Calculated properties

We ran HISS on N-site C in hexagonal boron nitride (overall spin moment 0 μB when the defect charge is +1, 1 μB when it is 0) (remark: this method missed its lab check) and found that its transition level ε(0/+) measured from the VBM is 0.21 eV and its transition level ε(0/+) measured down from the CBM is 6.05 eV.
We ran DD-PBE0 on HSE06 geometries on In on Ge's site next to a vacancy of Ge in diamond-cubic Ge (space group Fd-3m) (at the measured lattice, charge 0, spin 1/2, about C2h symmetry, nucleus: Ge with 4 Ge at 2.45 to 2.49 Å, 2.49 Å from the atom with the most spin, mean of 2 alike) (remark: probably depends on the cell's size; sensitive to the k-mesh) and found that its Voronoi atomic spin population ρ is 0.010 electrons.
We ran LC-ωPBE-D3(BJ)/SMD//B3LYP-D4 on B–O bond cleavage in BF2-OSi(OH)3 (a borosilicate glass cluster model) by HF in aqueous solution (associative attack at 1 molar etchant, with 3 more water molecules included explicitly) (remark: this method missed its lab check) and found that its Gibbs energy ΔG of the post-reactive complex relative to the reactants at infinite separation (25 °C) is -43.2 kJ mol⁻¹.
When an O atom (bonded to 3 Al of the surface) of reacted NO (split into N (on Al) and O (on Al)) on bare Al(111) (coverage 0.91 per nm²) is calculated with PBEsol ΔSCF on r²SCAN+rVV10 geometries (remark: its lab check passed, but had no case like this; other products may be lower), the O 1s binding energy (referenced to the Fermi level, calibrated to one measured line) is 531.09 eV.
When the reaction O-H* + Ti(C5Me5)(OMe)3 → O-Ti(OMe)3* + C5Me5H (first ligand exchange) on α-cristobalite SiO2(101) surface with 4.9 single silanol groups/nm² (1.63 nm² surface cell) is calculated with rev-vdW-DF2//r²SCAN+rVV10 (remark: not checked against measurements), the initial-state adsorption energy ΔE_ads (negative if energetically favourable) is -1.20 eV, the E_rxn (non-interacting reactants to non-interacting products) is -0.65 eV, the overall reaction energy at the most favourable site found (isolated reactants → isolated products) is -0.72 eV, the reaction energy from isolated reactants to adsorbed products (before desorption) is -0.68 eV and the desorption energy of the gas-phase product is 0.03 eV.
When a surface Y atom (bonded to 5 O, and to F of the adsorbate; 1.5 Å below the adsorbate-free surface's top heavy atom) beside reacted hexafluoroacetylacetone (enol) (split into C5HF6O2 (on Y) and H (on O)) on fluorinated bixbyite-type Y2O3(111) with 3.1 F atoms/nm² in bridge sites (coverage 0.52 × 10¹⁴ cm⁻²) is calculated with PBEsol ΔSCF on r²SCAN+rVV10 geometries (remark: its lab check passed, but had no case like this; other products may be lower; less sure for a transition metal in a compound), the Y 3d5/2 relative binding energy (substrate line set to zero) is 0.40 eV.
We ran DFT (PBEsol) on a single W adatom on Si(100)-(2×1), with one H on each dimer atom (remark: the same calculation in r2SCAN+rVV10 missed its lab check on barriers; the adatom is metastable, as it's lower once it enters or rearranges the surface; it may sink or react before it hops; it lies within the top layers, so is no ordinary adatom; it has partly or wholly broken a bond of the surface; assumes that the spin changes freely along the path) and found that its adatom migration barrier for hopping in the most favorable direction is 1.207 eV.
We ran RPBE at r²SCAN's lattice on Zr-site Mg adjacent to O-site N in baddeleyite (zirconia) (charge +3, at a 3-fold site of O, C1 symmetry, local vibrational mode: the 3rd highest of 3) (remark: its lab check passed, but had no case like this) and found that its harmonic frequency is 829 cm^-1.
We ran r²SCAN+rVV10 on the reaction Cr(CO)6 → Cr(CO)5* + CO (neutral ligand's displacement) on m-HfO2(-111) surface with mixed hydroxylation, 2.3 bridging and 2.3 terminal OH per nm² (surface cell area 1.31 nm²) (remark: a more strongly bound state lies off this path) and found that its zero-point vibrational contribution to the activation energy out of the adsorbed precursor state is -0.07 eV and its change in the pre-reaction adsorption energy on including ZPE is 0.03 eV.
We ran HISS on one Cl atom replacing one O atom in amorphous In-Ga-Zn oxide (In:Ga:Zn atomic ratio 10:1:1) (site-averaged) (remark: a learned potential made the glass; not checked against measurements; the sites that gave a value needn't be typical) and found that its reaction energy for filling the oxygen vacancy with ½Cl2 (charge state 0 → +1, Fermi level at the CBM, negative if favorable) is -2.02 eV.
We ran PBEsol on r²SCAN geometries on vanadium-site La in hexagonal vanadium nitride (VN) (space group No. 187) (chemical-potential range limited by precipitation of the pure elements or by vacancies forming spontaneously, without other compounds as competing phases) (remark: not checked against measurements) and found that its defect formation energy of dissolved La, V-rich chemical potentials, bulk La reference is 7.45 eV and its defect formation energy of dissolved La, N-rich chemical potentials, bulk La reference is 4.70 eV.
When vacancy-assisted Pt migration in orthorhombic zirconium disilicide (ZrSi2) (space group No. 63) (on Zr's site, paired with a Zr vacancy, axes c < a < b) is calculated with RPBE on r²SCAN geometries (remark: not checked against measurements; activation energies built on it missed their lab check), the activation energy for migration in the [100] direction is 3.26 eV, the upper bound on the migration barrier within the (010) plane is 3.64 eV, the upper bound on the migration barrier for three-dimensional diffusion is 4.63 eV and the highest saddle-point energy for solute jumps, relative to the most stable solute–vacancy pair is 3.26 eV.
When an H atom (neighbours Zn at 1.65 Å (which has 3 O), In at 1.95 Å (5 O); nearest O at 2.64 and 2.67 Å) at interstitial H (charge -1; as H on metal; nearest metals Zn at 1.7 Å, In at 2.0 Å, Zn at 2.7 Å, In at 2.8 Å and Zn at 2.9 Å) in a-InZnO (In:Zn = 1:2) is calculated with HSE06 on r²SCAN geometries (remark: such values missed their lab check, which had only other elements; a learned potential made the glass; usually not the lowest form at this charge; includes a lasting rearrangement of the glass), the quadrupolar coupling C_Q(²H) is 0.072 MHz and the quadrupole asymmetry parameter η is 0.06.
We ran HSE06 on r²SCAN geometries on Mg dopant on the Ga sublattice at the P-core Lomer dislocation (pure edge) in cubic gallium phosphide (GaP) (space group No. 216) (Burgers vector 1/2⟨110⟩, line along ⟨110⟩, glide plane (001), core structure: 5/7 ring, one defect per 15.4 Å of line) (remark: the same calculation in r2SCAN missed its lab check in Si; includes the potential of a charged line, which depends on the cell; the crystal between the cell's cores is strongly sheared) and found that its dislocation binding energy for a Fermi level 0.37 eV above the valence band maximum, positive if attractive is 1.35 eV and its dislocation binding energy for a Fermi level 1.59 eV above the valence band maximum, positive if attractive is 1.35 eV.
We ran DFT (r2SCAN) on Ta-site Ca in tetragonal Ta4N5 (space group No. 87) (chemical-potential range limited by precipitation of the pure elements or by vacancies forming spontaneously, without other compounds as competing phases) (remark: not checked against measurements) and found that its defect formation energy of dissolved Ca, Ta-rich chemical potentials, bulk Ca reference is 0.40 eV and its defect formation energy of dissolved Ca, N-rich chemical potentials, bulk Ca reference is -1.56 eV.
When interstitial Mo in zinc-blende GaAs (space group F-43m) (in its lowest form at each charge) is calculated with DFT (r2SCAN), the relaxation volume in charge state 0 is 7.9 Å³, the slope of the defect formation energy versus biaxial strain in the (001) plane (tensile positive) for charge state 0 is -41 meV/% and the strain coefficient of the formation energy for uniaxial stress along [110], tension positive, charge state q = 0 is -20 meV/%.
When one impact of a neutral 50 eV Ar atom on (100) face of TiN with no adsorbed species (incident at 75° from the normal, on a line that passes 1.24 Å from N at the top and 1.97 Å from Ti 0.2 Å below the top, slab at 0 K, depths below the host's highest atom, negative above it) is calculated with r²SCAN molecular dynamics (remark: one trajectory, not a mean), the potential energy gain after 25.9 fs is -0.04 eV, the potential energy gain after 30.1 fs is 0.02 eV, the potential energy gain after 59.6 fs is 1.67 eV, the potential energy gain after 70 fs is 5.05 eV, the potential energy gain after 86 fs is 4.83 eV and the potential energy gain after 121.9 fs is 3.13 eV.
When an O atom (neighbours Ga at 1.90 Å (which has 4 O), Ga at 2.02 Å (5 O), In at 2.03 Å (4 O), Zn at 2.36 Å (5 O)) in a-InGaZnO4 (cooling rate 3 K/ps) (pristine, quenched model 5, 1 eV broadening, energies calibrated against the measured ZnO peak) is calculated with LAK with a full core hole on r²SCAN geometries (remark: such values missed their lab check; a learned potential made the glass), the O K-edge onset energy (σ = 0.25 Mb) is 531.20 eV, the absorption-weighted mean photon energy ⟨E⟩ at the O K edge from 528 to 548 eV is 538.65 eV, the 1st peak energy in O K-XANES (of 2 peaks) is 535.5 eV and the O K-edge absorption peak energy (2nd of 2 peaks) is 542.9 eV.
We ran binary-encounter-Bethe (BEB) theory on G0W0 levels//ωB97X-D3(BJ) on gaseous InCl2(OH) (name: dichloro(hydroxo)indium) (remark: not checked against measurements) and found that its ⟨σ_ion v⟩ for Maxwellian electrons at kT_e = 2 eV is 1.9e-16 m³/s, its ⟨σ_ion v⟩ for Maxwellian electrons at kT_e = 3 eV is 2e-15 m³/s, its ⟨σ_ion v⟩ for Maxwellian electrons at kT_e = 5 eV is 1.5e-14 m³/s and its ⟨σ_ion v⟩ for Maxwellian electrons at kT_e = 10 eV is 8.1e-14 m³/s.
We ran DFT (PBEsol) on polar o-HfO2 co-doped on the cation sublattice with Sc (3.12%) and V (3.12%) (stress-free, one SQS (Hf30ScVO64), homogeneous switching, polar layers become spacers and spacers become polar) (remark: not checked against measurements) and found that its energy of the switched state referenced to the as-built state, dopants staying on the same sites is -0.7 meV per formula unit and its spontaneous polarization P_s (half the switched charge along c) is 51.0 μC cm⁻².
We ran RPBE on a Si dangling bond (backed by two Si and one O) near the interface of Al2O3 on Si(001) (0.6 Å into the Si from interface 2, the lower (001) face of Si against Al2O3, total charge 0, reaction: Si-F + H2O → Si-OH + HF) (remark: one path at one site in one model; an end point may not be fully relaxed; not checked against measurements) and found that its energy of the reaction's starting structure, taking the isolated uncharged passivated site plus H2O in vacuum as zero is -0.11 eV and its E(TS) w.r.t. isolated passivated site (q = 0) + gas-phase H2O is 1.72 eV.
When the P interstitial in 3C-silicon carbide (charge +1, defect conc. 1E20 cm-3, w/o free-carrier scattering) is calculated with HSE06 (partly with r²SCAN force constants) + T-matrix and Boltzmann transport (remark: the same calculation in r2SCAN missed its lab check on dopants that give free carriers; the defect's scattering is probably a little low; may not be converged in the phonon mesh; from a small supercell, whose images affect the defect strongly), the LTC at 300 K with the defect modelled as massless and altering only the interatomic force constants is 206 W/mK.
When the product complex of the gas-phase protolysis Si(OCH3)2(OH)2 + H2O → Si(OCH3)(OH)3 + CH3OH (singlet) is calculated with ωB97X-D3(BJ), the entropy change from the isolated reactants at 298 K and 1 bar is -140.8 J/(mol K) and the Hirshfeld charge of the first reactant fragment is -0.02 e.
We ran DFT (r2SCAN) on substitutional Sn in hexagonal osmium (Os) (space group No. 194) and found that its Sn Bader charge is 0.90 e, its μ(Sn) is 0 Bohr magnetons, its relaxation volume ΔV_rel is 5.2 Å³ and its shortest tin-osmium distance is 2.74 Å.